crystal; space group; functional; result
YWN₃; P2₁/m; r2SCAN; "softest optical mode frequency at q = 0 (negative if unstable) 80.96 1/cm; relative permittivity ε_r (electronic contribution, averaged over directions) 6.646; n_∞ (orientational average) 2.578"
CsPbInCl₆; P312; r2SCAN; "relative permittivity ε_r (electronic contribution, averaged over directions) 2.691; n_∞ (orientational average) 1.640; birefringence n_∥ − n_⊥ relative to the optic axis -0.141"